Relaxed structures from a DFT study of the reaction N-H* + NiCp2 → N-Ni(C5H5)* + CpH (first ligand exchange) on β-Si3N4(0001) with 6.0 NH2 and 6.0 NH per nm²

They can include metastable forms and reference structures, such as a clean host or a free molecule. Learned potentials proposed many of the starting structures, and made any amorphous part.

A slab (C10H55N69NiSi45, net moment 2 μB), relaxed in r2SCAN+rVV10 with the first 60 atoms held:
180
Lattice="13.1581 0 0 -6.5791 11.3953 0 0 0 27.5" pbc="T T F"
H 10.907 0.976 6
H 6.859 1.361 6
H 1.971 1.461 6
H 4.328 4.775 6
H 0.28 5.159 6
H 8.55 5.26 6
H -2.251 8.573 6
H 6.859 8.958 6
H 1.971 9.058 6
H 4.546 1.866 6.36
H -0.657 2.727 6.36
H 9.269 3.005 6.359
H -2.033 5.664 6.36
H 5.922 6.525 6.36
H 2.689 6.803 6.359
H 4.546 9.463 6.36
H -0.657 10.323 6.36
H -3.89 10.602 6.359
N 8.772 0 7.197
Si 10.487 0.212 7.197
Si 7.731 1.379 7.197
Si 1.52 2.207 7.197
N -0.203 2.392 7.197
N 4.609 2.426 7.197
N 8.752 2.779 7.197
N 2.193 3.798 7.197
Si 3.908 4.011 7.197
Si 1.152 5.177 7.197
Si 8.099 6.006 7.197
N -1.97 6.225 7.197
N 6.376 6.191 7.197
N 2.173 6.577 7.197
N -4.386 7.597 7.197
Si -2.672 7.809 7.197
Si 7.731 8.975 7.197
Si 1.52 9.804 7.197
N -0.203 9.989 7.197
N 4.609 10.023 7.197
N -4.406 10.375 7.197
N 4.386 0 8.649
N 10.985 1.02 8.649
N 1.97 1.372 8.649
N 6.783 1.406 8.649
Si 5.059 1.591 8.649
Si -1.152 2.42 8.649
Si 9.251 3.586 8.649
N -2.193 3.799 8.649
N 4.406 4.818 8.649
N 0.203 5.205 8.649
N 8.549 5.171 8.649
Si -1.52 5.389 8.649
Si 5.427 6.218 8.649
Si 2.672 7.384 8.649
N 4.386 7.597 8.649
N -2.173 8.617 8.649
N 1.97 8.969 8.649
N 6.782 9.003 8.649
Si 5.059 9.188 8.649
Si -1.152 10.017 8.649
Si -3.908 11.183 8.649
N 8.772 0.001 10.129
Si 10.492 0.202 10.102
Si 7.737 1.39 10.103
Si 1.505 2.206 10.102
N -0.219 2.39 10.095
N 4.616 2.413 10.095
N 8.759 2.792 10.095
N 2.191 3.796 10.125
Si 3.91 3.998 10.1
Si 1.159 5.187 10.101
Si 8.092 6.007 10.1
N -1.961 6.212 10.094
N 6.364 6.193 10.099
N 2.181 6.59 10.094
N -4.385 7.599 10.123
Si -2.665 7.797 10.102
Si 7.739 8.986 10.098
Si 1.504 9.806 10.101
N -0.222 9.989 10.097
N 4.617 10.01 10.093
N -4.402 10.391 10.099
N 8.554 5.183 11.549
N 10.99 1.004 11.555
N 1.951 1.378 11.558
N 6.791 1.415 11.555
Si 5.072 1.584 11.556
Si -1.159 2.407 11.559
Si 9.249 3.602 11.555
N 4.394 4.807 11.554
N 0.216 5.221 11.553
Si -1.504 5.385 11.555
Si 5.413 6.202 11.553
Si 2.664 7.403 11.553
N -2.173 8.599 11.557
N 1.951 8.976 11.555
N 6.793 9.006 11.552
Si 5.072 9.182 11.551
Si -1.168 10.003 11.56
Si -3.922 11.198 11.566
N -2.19 3.796 11.651
N 4.384 7.595 11.653
N -2.201 11.392 11.658
N -0.154 2.415 12.943
N 4.571 2.457 12.937
N 8.744 2.728 12.936
N 6.43 6.17 12.928
N -2.004 6.252 12.938
N 2.164 6.533 12.938
N -0.163 10.005 12.942
N 4.54 10.048 12.929
Si 10.468 0.235 13.017
Si 7.715 1.364 13.023
Si 1.543 2.214 13.024
Si 3.889 4.018 13.012
Si 1.137 5.167 13.02
Si 8.127 5.991 13.023
Si -2.677 7.819 13.022
Si 7.736 8.94 13.01
Si 1.531 9.807 13.018
N -4.426 10.323 12.957
N 8.766 0.001 13.179
N 2.188 3.812 13.164
N 8.773 7.583 13.162
H 4.136 1.83 13.617
H 9.496 2.686 13.624
H -0.495 3.093 13.623
H -2.404 5.618 13.629
H 2.891 6.553 13.647
H 4.086 9.423 13.596
H -3.657 10.275 13.626
H -0.504 10.676 13.63
H 5.889 6.23 13.781
H 6.086 9.795 14.324
N 10.913 1.129 14.424
N 6.72 1.278 14.428
N 2.156 1.417 14.415
N 0.15 5.09 14.431
N 8.686 5.182 14.434
H 6.064 8.199 14.372
N -2.265 8.715 14.434
N 2.102 8.978 14.429
N 6.703 8.989 14.443
H 11.886 1.366 14.548
N 4.367 4.87 14.456
H 1.874 0.471 14.611
H 6.021 1.989 14.578
H 8.411 4.229 14.614
H -0.511 5.832 14.605
H 1.729 8.054 14.6
H -1.294 8.925 14.609
H 5.291 4.651 14.806
H 3.712 4.753 15.219
H 10.501 0.804 15.288
H 7.194 1.031 15.285
H 2.148 1.955 15.271
H 0.611 4.79 15.278
H 8.731 5.742 15.272
H -2.75 8.438 15.277
H 2.074 9.537 15.271
H -4.092 10.123 15.758
H 6.641 5.992 15.922
H -6.512 11.345 15.903
H 4.385 7.452 16.167
Ni 6.966 8.86 16.556
C 6.423 6.707 16.699
C -4.651 10.325 16.662
C -5.93 10.979 16.74
C 5.236 7.473 16.834
C 7.3 7.064 17.758
H 8.283 6.655 17.937
C 5.382 8.297 17.981
C -4.077 10.382 17.962
C 0.485 0.021 18.082
H -3.125 9.95 18.242
H 4.661 9.014 18.343
H 12.769 0.525 18.473
C 6.648 8.036 18.561
C -4.963 11.044 18.819
H 7.062 8.528 19.426
H -4.827 11.187 19.881

A slab (C10H55N69NiSi45), relaxed in r2SCAN+rVV10 with the first 60 atoms held:
180
Lattice="13.1581 0 0 -6.5791 11.3953 0 0 0 27.5" pbc="T T F"
H 10.907 0.976 6
H 6.859 1.361 6
H 1.971 1.461 6
H 4.328 4.775 6
H 0.28 5.159 6
H 8.55 5.26 6
H -2.251 8.573 6
H 6.859 8.958 6
H 1.971 9.058 6
H 4.546 1.866 6.36
H -0.657 2.727 6.36
H 9.269 3.005 6.359
H -2.033 5.664 6.36
H 5.922 6.525 6.36
H 2.689 6.803 6.359
H 4.546 9.463 6.36
H -0.657 10.323 6.36
H -3.89 10.602 6.359
N 8.772 0 7.197
Si 10.487 0.212 7.197
Si 7.731 1.379 7.197
Si 1.52 2.207 7.197
N -0.203 2.392 7.197
N 4.609 2.426 7.197
N 8.752 2.779 7.197
N 2.193 3.798 7.197
Si 3.908 4.011 7.197
Si 1.152 5.177 7.197
Si 8.099 6.006 7.197
N -1.97 6.225 7.197
N 6.376 6.191 7.197
N 2.173 6.577 7.197
N -4.386 7.597 7.197
Si -2.672 7.809 7.197
Si 7.731 8.975 7.197
Si 1.52 9.804 7.197
N -0.203 9.989 7.197
N 4.609 10.023 7.197
N -4.406 10.375 7.197
N 4.386 0 8.649
N 10.985 1.02 8.649
N 1.97 1.372 8.649
N 6.783 1.406 8.649
Si 5.059 1.591 8.649
Si -1.152 2.42 8.649
Si 9.251 3.586 8.649
N -2.193 3.799 8.649
N 4.406 4.818 8.649
N 0.203 5.205 8.649
N 8.549 5.171 8.649
Si -1.52 5.389 8.649
Si 5.427 6.218 8.649
Si 2.672 7.384 8.649
N 4.386 7.597 8.649
N -2.173 8.617 8.649
N 1.97 8.969 8.649
N 6.782 9.003 8.649
Si 5.059 9.188 8.649
Si -1.152 10.017 8.649
Si -3.908 11.183 8.649
Si 10.493 0.201 10.103
Si 7.74 1.391 10.102
Si 1.505 2.21 10.101
N -0.22 2.393 10.093
N 4.616 2.413 10.089
N 8.764 2.791 10.096
N 2.191 3.801 10.128
Si 3.914 3.998 10.102
Si 1.158 5.19 10.103
Si 8.087 6.007 10.102
N -1.959 6.213 10.096
N 6.362 6.188 10.093
N 2.18 6.593 10.095
N -4.385 7.598 10.13
Si -2.664 7.797 10.103
Si 7.738 8.987 10.102
Si 1.505 9.802 10.104
N -0.219 9.987 10.096
N 4.611 10.006 10.099
N -4.402 10.39 10.093
N 2.193 11.392 10.134
Si 5.074 1.586 11.547
Si -1.175 10.012 11.549
N 4.379 0.002 11.634
N 10.989 1.002 11.559
N 1.95 1.382 11.553
N 6.796 1.424 11.553
Si -1.161 2.409 11.557
Si 9.253 3.605 11.556
N -2.187 3.803 11.649
N 4.415 4.79 11.557
N 0.221 5.237 11.562
N 8.535 5.176 11.555
Si -1.501 5.392 11.562
Si 5.419 6.193 11.555
Si 2.675 7.393 11.553
N 4.39 7.588 11.645
N -2.165 8.6 11.558
N 1.939 8.964 11.574
N 6.793 9.015 11.554
Si 5.075 9.174 11.556
Si -3.92 11.205 11.552
N -0.15 2.43 12.933
N 4.559 2.438 12.927
N 8.763 2.728 12.939
N 6.427 6.216 12.931
N -2.02 6.259 12.942
N 4.53 10.038 12.926
N -0.177 10.062 12.939
N -4.417 10.331 12.93
Si 10.478 0.229 13.026
Si 7.719 1.38 13.021
Si 1.544 2.213 13.022
Si 3.913 4.011 13.032
Si 1.151 5.158 13.024
Si 8.118 6.006 13.021
N 2.219 6.511 12.953
Si -2.69 7.831 13.022
Si 7.722 8.965 13.019
Si 1.514 9.846 13.006
N 8.77 0.011 13.181
N 2.202 3.802 13.178
N 8.766 7.598 13.179
H 3.036 6.34 13.548
H 4.159 1.807 13.619
H 9.505 2.695 13.636
H -0.488 3.111 13.613
H -2.439 5.626 13.623
H 6.063 6.854 13.636
H -3.674 10.301 13.627
H -0.497 10.794 13.578
H 4.389 9.451 13.741
H 2.038 7.936 14.184
N 10.966 1.096 14.431
N 6.705 1.311 14.414
N 2.103 1.387 14.428
N 4.374 4.881 14.421
N 0.14 5.084 14.417
N 8.678 5.181 14.431
N -2.274 8.75 14.422
N 6.734 8.912 14.431
H 11.947 1.34 14.473
H 6.042 2.062 14.545
N 1.77 8.88 14.497
H -1.328 9.074 14.539
H 1.778 0.448 14.601
H 8.353 4.237 14.578
H 5.331 5.137 14.596
H -0.547 5.809 14.562
H 6.177 9.712 14.691
H 0.816 8.72 14.823
H 4.106 7.77 14.997
H 7.169 8.5 15.242
H 10.67 0.642 15.285
H 7.18 1.088 15.276
H 2.124 1.94 15.273
H 0.603 4.823 15.275
H 3.818 4.875 15.265
H 8.614 5.721 15.284
H -2.692 8.455 15.292
H 1.87 6.545 15.952
C 3.828 7.68 16.047
H 8.939 0.814 16.246
Ni 2.618 9.279 16.23
C 2.801 6.726 16.471
H 0.136 10.755 16.703
C 2.303 11.324 16.862
C 4.907 7.518 17.012
H 5.842 8.059 16.991
C 1.112 10.56 17.129
C 3.214 6.115 17.63
C 3.362 10.729 17.567
H 4.39 11.06 17.599
C 4.528 6.6 17.955
C 1.424 9.532 18.037
H 2.638 5.42 18.227
C 2.828 9.579 18.247
H 0.75 8.785 18.426
H 5.103 6.303 18.823
H 3.401 8.879 18.834

A slab (C10H55N69NiSi45, net moment 2 μB), relaxed in r2SCAN+rVV10 with the first 60 atoms held:
180
Lattice="13.1581 0 0 -6.5791 11.3953 0 0 0 27.5" pbc="T T F"
H 10.907 0.976 6
H 6.859 1.361 6
H 1.971 1.461 6
H 4.328 4.775 6
H 0.28 5.159 6
H 8.55 5.26 6
H -2.251 8.573 6
H 6.859 8.958 6
H 1.971 9.058 6
H 4.546 1.866 6.36
H -0.657 2.727 6.36
H 9.269 3.005 6.359
H -2.033 5.664 6.36
H 5.922 6.525 6.36
H 2.689 6.803 6.359
H 4.546 9.463 6.36
H -0.657 10.323 6.36
H -3.89 10.602 6.359
N 8.772 0 7.197
Si 10.487 0.212 7.197
Si 7.731 1.379 7.197
Si 1.52 2.207 7.197
N -0.203 2.392 7.197
N 4.609 2.426 7.197
N 8.752 2.779 7.197
N 2.193 3.798 7.197
Si 3.908 4.011 7.197
Si 1.152 5.177 7.197
Si 8.099 6.006 7.197
N -1.97 6.225 7.197
N 6.376 6.191 7.197
N 2.173 6.577 7.197
N -4.386 7.597 7.197
Si -2.672 7.809 7.197
Si 7.731 8.975 7.197
Si 1.52 9.804 7.197
N -0.203 9.989 7.197
N 4.609 10.023 7.197
N -4.406 10.375 7.197
N 4.386 0 8.649
N 10.985 1.02 8.649
N 1.97 1.372 8.649
N 6.783 1.406 8.649
Si 5.059 1.591 8.649
Si -1.152 2.42 8.649
Si 9.251 3.586 8.649
N -2.193 3.799 8.649
N 4.406 4.818 8.649
N 0.203 5.205 8.649
N 8.549 5.171 8.649
Si -1.52 5.389 8.649
Si 5.427 6.218 8.649
Si 2.672 7.384 8.649
N 4.386 7.597 8.649
N -2.173 8.617 8.649
N 1.97 8.969 8.649
N 6.782 9.003 8.649
Si 5.059 9.188 8.649
Si -1.152 10.017 8.649
Si -3.908 11.183 8.649
Si 10.492 0.2 10.098
Si 7.736 1.384 10.101
Si 1.508 2.208 10.101
N -0.218 2.391 10.093
N 4.618 2.413 10.095
N 8.761 2.788 10.1
N 2.194 3.799 10.13
Si 3.915 4 10.103
Si 1.161 5.19 10.101
Si 8.086 6.011 10.1
N -1.962 6.212 10.095
N 6.361 6.192 10.095
N 2.183 6.592 10.097
N -4.387 7.6 10.126
Si -2.666 7.798 10.101
Si 7.737 8.989 10.102
Si 1.506 9.804 10.102
N -0.219 9.988 10.093
N 4.62 10.012 10.098
N -4.399 10.39 10.095
N 2.194 11.394 10.124
N 6.791 1.397 11.549
N 10.982 1.009 11.553
N 1.954 1.376 11.555
Si 5.074 1.585 11.556
Si -1.162 2.412 11.551
Si 9.244 3.607 11.553
N 4.409 4.806 11.555
N 0.218 5.217 11.555
N 8.544 5.186 11.554
Si -1.5 5.387 11.554
Si 5.415 6.211 11.556
Si 2.667 7.405 11.56
N -2.166 8.598 11.553
N 1.954 8.978 11.557
N 6.797 9.017 11.558
Si 5.079 9.192 11.565
Si -1.164 10.005 11.555
Si -3.914 11.196 11.558
N -2.193 3.801 11.655
N 4.387 7.605 11.657
N -2.196 11.394 11.65
N -0.146 2.44 12.927
N 4.57 2.458 12.936
N 8.709 2.74 12.929
N 6.421 6.209 12.937
N -2.004 6.255 12.938
N 2.167 6.533 12.942
N -0.163 10.006 12.937
N -4.41 10.321 12.942
Si 10.454 0.224 13.009
Si 7.705 1.361 13.024
Si 1.55 2.213 13.017
Si 3.903 4.032 13.023
Si 1.148 5.165 13.018
Si 8.114 6.018 13.012
Si -2.673 7.828 13.02
Si 7.725 8.952 13.024
Si 1.53 9.804 13.022
N 4.573 10.064 12.956
N 8.761 0.005 13.165
N 2.198 3.803 13.179
N -4.372 7.595 13.165
H 4.157 1.828 13.624
H -0.46 3.143 13.597
H -2.355 5.616 13.646
H 2.919 6.493 13.629
H 6.095 6.899 13.617
H 4.145 9.421 13.623
H -3.652 10.277 13.622
H -0.511 10.67 13.628
H 9.048 3.163 13.783
H 12.031 1.206 14.324
N 11.022 1.092 14.441
N 6.724 1.281 14.433
N 2.1 1.379 14.423
H 10.675 2.046 14.364
N 4.327 4.936 14.428
N 0.144 5.084 14.429
N -2.245 8.722 14.431
N 6.729 8.824 14.417
N 2.097 8.996 14.434
H 1.819 0.417 14.545
N 8.618 5.181 14.454
H 6.034 1.993 14.614
H 5.293 5.185 14.579
H -0.472 5.867 14.599
H 1.793 8.049 14.604
H -1.272 8.922 14.602
H 6.046 9.538 14.612
H 7.982 4.473 14.798
H 8.829 5.807 15.221
H 7.183 0.958 15.273
H 2.025 1.897 15.288
H 3.875 4.652 15.285
H 0.642 4.829 15.272
H -2.733 8.469 15.278
H 7.197 8.56 15.273
H 2.097 9.552 15.278
H 4.201 9.905 15.732
H 8.407 2.642 15.966
H 6.499 11.332 15.959
H 10.799 3.887 16.062
Ni 10.764 0.949 16.551
C 9.173 2.498 16.712
C 4.636 10.268 16.653
C 10.428 3.158 16.771
C 5.86 11.015 16.774
C 9.101 1.592 17.805
C 11.128 2.657 17.899
C 4.344 9.739 17.94
H 8.272 0.942 18.041
C 6.28 10.91 18.127
H -1.035 2.941 18.205
H 3.469 9.155 18.19
C 10.304 1.703 18.549
H -6 11.382 18.547
C 5.348 10.138 18.83
H 10.569 1.124 19.419
H 5.368 9.934 19.892

A slab (C10H55N69NiSi45, net moment 2 μB), relaxed in r2SCAN+rVV10 with the first 60 atoms held:
180
Lattice="13.1581 0 0 -6.5791 11.3953 0 0 0 27.5" pbc="T T F"
H 10.907 0.976 6
H 6.859 1.361 6
H 1.971 1.461 6
H 4.328 4.775 6
H 0.28 5.159 6
H 8.55 5.26 6
H -2.251 8.573 6
H 6.859 8.958 6
H 1.971 9.058 6
H 4.546 1.866 6.36
H -0.657 2.727 6.36
H 9.268 3.005 6.359
H -2.033 5.664 6.36
H 5.922 6.525 6.36
H 2.69 6.803 6.359
H 4.546 9.463 6.36
H -0.657 10.323 6.36
H -3.89 10.602 6.359
N 8.772 0 7.197
Si 10.487 0.212 7.197
Si 7.731 1.378 7.197
Si 1.52 2.207 7.197
N -0.203 2.392 7.197
N 4.609 2.426 7.197
N 8.752 2.779 7.197
N 2.193 3.798 7.197
Si 3.908 4.011 7.197
Si 1.152 5.177 7.197
Si 8.099 6.006 7.197
N -1.97 6.225 7.197
N 6.376 6.19 7.197
N 2.173 6.577 7.197
N -4.386 7.597 7.197
Si -2.672 7.809 7.197
Si 7.731 8.975 7.197
Si 1.52 9.804 7.197
N -0.203 9.989 7.197
N 4.609 10.023 7.197
N -4.406 10.375 7.197
N 4.386 0 8.649
N 10.985 1.02 8.649
N 1.97 1.372 8.649
N 6.782 1.406 8.649
Si 5.059 1.591 8.649
Si -1.152 2.42 8.649
Si 9.251 3.586 8.649
N -2.193 3.798 8.649
N 4.406 4.818 8.649
N 0.203 5.205 8.649
N 8.549 5.171 8.649
Si -1.52 5.39 8.649
Si 5.427 6.218 8.649
Si 2.672 7.384 8.649
N 4.386 7.597 8.649
N -2.173 8.617 8.649
N 1.97 8.969 8.649
N 6.782 9.003 8.649
Si 5.059 9.188 8.649
Si -1.152 10.017 8.649
Si -3.908 11.183 8.649
N 8.772 0 10.131
Si 10.494 0.201 10.104
Si 7.738 1.391 10.102
Si 1.505 2.208 10.103
N -0.219 2.392 10.095
N 4.618 2.413 10.095
N 8.76 2.793 10.095
N 2.193 3.798 10.132
Si 3.914 3.999 10.102
Si 1.159 5.188 10.103
Si 8.085 6.006 10.103
N -1.962 6.211 10.095
N 6.36 6.191 10.095
N 2.181 6.589 10.093
N -4.386 7.597 10.132
Si -2.665 7.797 10.102
Si 7.738 8.987 10.102
Si 1.505 9.805 10.1
N -0.219 9.989 10.094
N 4.618 10.01 10.095
N -4.399 10.389 10.094
N 4.385 0 11.646
N 10.991 1.001 11.559
N 1.951 1.376 11.557
N 6.796 1.42 11.558
Si 5.076 1.586 11.556
Si -1.163 2.408 11.558
Si 9.246 3.602 11.557
N -2.193 3.798 11.648
N 4.414 4.8 11.558
N 0.216 5.219 11.558
N 8.529 5.174 11.558
Si -1.504 5.385 11.557
Si 5.417 6.207 11.556
Si 2.668 7.4 11.553
N 4.387 7.597 11.648
N -2.167 8.599 11.557
N 1.948 8.971 11.553
N 6.795 9.017 11.558
Si 5.075 9.185 11.556
Si -1.165 10.006 11.555
Si -3.912 11.199 11.555
N -0.157 2.424 12.938
N 4.561 2.447 12.939
N 8.756 2.724 12.94
N -2.02 6.249 12.938
N 6.421 6.223 12.94
N 2.188 6.51 12.931
N -0.16 10.026 12.936
N 4.558 10.046 12.939
N -4.401 10.321 12.937
Si 10.477 0.228 13.025
Si 7.725 1.364 13.021
Si 1.537 2.207 13.021
Si 3.899 4.02 13.017
Si 1.145 5.156 13.021
Si 8.116 6.007 13.022
Si -2.681 7.823 13.02
Si 7.727 8.96 13.018
Si 1.534 9.808 13.014
N 8.772 -0.001 13.189
N 2.195 3.795 13.183
N -4.385 7.597 13.187
H 4.138 1.814 13.618
H 9.514 2.676 13.621
H -0.495 3.099 13.624
H -2.436 5.616 13.62
H 2.958 6.45 13.595
H 6.08 6.898 13.624
H 4.124 9.407 13.605
H -3.646 10.279 13.62
H -0.495 10.708 13.615
N 10.921 1.127 14.43
N 6.723 1.297 14.43
N 2.097 1.376 14.43
N 4.345 4.916 14.433
N 0.148 5.099 14.43
N 8.676 5.175 14.428
N -2.235 8.724 14.427
N 2.089 8.941 14.395
N 6.723 8.908 14.429
H 5.33 5.115 14.548
H -0.529 5.84 14.543
H 1.793 7.977 14.46
H -1.256 8.944 14.546
H 6.083 9.684 14.536
H 1.781 0.426 14.564
H 11.9 1.344 14.553
H 6.05 2.041 14.552
H 8.373 4.221 14.563
H 10.511 0.797 15.294
H 7.228 1.114 15.286
H 2.018 1.912 15.283
H 3.947 4.539 15.283
H 0.649 4.93 15.292
H 8.623 5.708 15.285
H -2.651 8.394 15.287
H 7.235 8.74 15.285
H 2.009 9.409 15.286
H 2.873 6.55 15.959
H 4.37 9.678 15.986
H 0.54 7.737 16.618
H 2.163 10.957 16.862
C 2.478 6.678 16.956
C 4.108 9.86 17.017
C 1.257 7.317 17.308
C 2.933 10.516 17.479
Ni 2.91 8.444 18.132
H 5.763 8.867 18.137
H 4.091 5.804 18.226
C 3.129 6.289 18.157
C 4.835 9.419 18.154
C 1.156 7.323 18.725
C 2.936 10.479 18.899
C 2.312 6.687 19.251
H 0.35 7.75 19.302
C 4.111 9.801 19.317
H 2.17 10.881 19.545
H 2.541 6.549 20.296
H 4.397 9.597 20.337

A slab (C5H49N69NiSi45), relaxed in r2SCAN+rVV10 with the first 60 atoms held:
169
Lattice="13.1581 0 0 -6.5791 11.3953 0 0 0 27.5" pbc="T T F"
H 10.907 0.976 6
H 6.859 1.361 6
H 1.971 1.461 6
H 4.328 4.775 6
H 0.28 5.159 6
H 8.55 5.26 6
H -2.251 8.573 6
H 6.859 8.958 6
H 1.971 9.058 6
H 4.546 1.866 6.36
H -0.657 2.727 6.36
H 9.269 3.005 6.359
H -2.033 5.664 6.36
H 5.922 6.525 6.36
H 2.689 6.803 6.359
H 4.546 9.463 6.36
H -0.657 10.323 6.36
H -3.89 10.602 6.359
N 8.772 0 7.197
Si 10.487 0.212 7.197
Si 7.731 1.379 7.197
Si 1.52 2.207 7.197
N -0.203 2.392 7.197
N 4.609 2.426 7.197
N 8.752 2.779 7.197
N 2.193 3.798 7.197
Si 3.908 4.011 7.197
Si 1.152 5.177 7.197
Si 8.099 6.006 7.197
N -1.97 6.225 7.197
N 6.376 6.191 7.197
N 2.173 6.577 7.197
N -4.386 7.597 7.197
Si -2.672 7.809 7.197
Si 7.731 8.975 7.197
Si 1.52 9.804 7.197
N -0.203 9.989 7.197
N 4.609 10.023 7.197
N -4.406 10.375 7.197
N 4.386 0 8.649
N 10.985 1.02 8.649
N 1.97 1.372 8.649
N 6.783 1.406 8.649
Si 5.059 1.591 8.649
Si -1.152 2.42 8.649
Si 9.251 3.586 8.649
N -2.193 3.799 8.649
N 4.406 4.818 8.649
N 0.203 5.205 8.649
N 8.549 5.171 8.649
Si -1.52 5.389 8.649
Si 5.427 6.218 8.649
Si 2.672 7.384 8.649
N 4.386 7.597 8.649
N -2.173 8.617 8.649
N 1.97 8.969 8.649
N 6.782 9.003 8.649
Si 5.059 9.188 8.649
Si -1.152 10.017 8.649
Si -3.908 11.183 8.649
N 8.767 0.005 10.128
Si 10.49 0.209 10.101
Si 7.737 1.397 10.104
Si 1.507 2.203 10.104
N -0.216 2.401 10.092
N 4.612 2.4 10.101
N 8.75 2.806 10.101
N 2.19 3.796 10.135
Si 3.912 3.992 10.101
Si 1.152 5.185 10.103
Si 8.088 6.008 10.105
N -1.96 6.219 10.095
N 6.364 6.185 10.093
N 2.176 6.583 10.087
N -4.381 7.599 10.136
Si -2.662 7.804 10.108
Si 7.739 8.985 10.092
Si 1.51 9.809 10.09
N -0.219 9.976 10.108
N 4.607 10.019 10.075
N -4.392 10.387 10.102
N 10.968 1.043 11.537
Si -1.169 2.426 11.547
Si 5.409 6.205 11.545
Si 2.679 7.388 11.537
N 1.988 8.969 11.525
N 6.77 8.995 11.519
Si 5.045 9.203 11.547
N 1.963 1.369 11.559
N 6.795 1.413 11.561
Si 5.075 1.569 11.563
Si 9.241 3.617 11.565
N 4.408 4.795 11.553
N 0.209 5.24 11.563
N 8.521 5.193 11.573
Si -1.514 5.405 11.565
N 4.385 7.59 11.615
N -2.176 8.6 11.578
Si -1.126 9.978 11.598
Si -3.909 11.185 11.574
N -2.197 3.818 11.652
N -2.177 11.365 11.698
N -0.156 2.429 12.924
N 4.56 2.44 12.938
N 6.396 6.22 12.941
N -2.061 6.266 12.945
N 2.194 6.527 12.943
N 4.561 10.075 12.885
Si 10.523 0.23 13.012
Si 7.73 1.38 13.023
Si 1.535 2.212 13.015
N 8.743 2.754 12.954
Si 3.896 4.008 13.01
Si 1.144 5.169 13.02
Si 8.087 6.013 13.042
Si -2.73 7.837 13.037
Si 7.649 8.966 12.982
Si 1.664 9.838 12.971
N -0.063 9.95 12.98
N -4.462 10.322 12.96
N 8.801 0.04 13.176
N 2.189 3.804 13.172
N 8.708 7.623 13.22
H 4.142 1.813 13.625
H 9.512 2.682 13.622
H -0.498 3.096 13.615
H -2.459 5.624 13.63
H 2.998 6.4 13.562
H -3.696 10.229 13.63
H -0.387 10.655 13.647
H 5.95 6.725 13.703
N 10.945 1.146 14.422
N 6.726 1.274 14.426
N 2.101 1.399 14.43
N 4.331 4.895 14.423
N 0.138 5.107 14.42
H 2.158 8.016 14.378
N -2.292 8.758 14.428
N 2.47 8.989 14.35
Ni 4.51 8.989 14.412
N 6.486 9.127 14.365
N 8.642 5.2 14.456
H -0.535 5.849 14.55
H 1.836 0.438 14.578
H 11.923 1.358 14.553
H 6.04 2.002 14.563
H 8.371 4.236 14.584
H 5.311 5.042 14.606
H -1.313 8.958 14.573
H 6.49 10.117 14.613
H 6.806 8.623 15.203
H 2.187 9.425 15.225
H 10.552 0.764 15.273
H 7.233 1.086 15.281
H 2.059 1.936 15.284
H 3.844 4.627 15.266
H 0.614 4.886 15.284
H 8.553 5.733 15.311
H -2.752 8.489 15.287
H 3.551 7.225 15.921
C 4.446 7.8 16.129
H 5.96 6.143 16.282
C 5.677 7.161 16.513
C 4.464 9.103 16.762
H 3.643 9.808 16.806
C 6.422 8.055 17.267
C 5.678 9.26 17.418
H 7.405 7.87 17.682
H 6.007 10.145 17.945
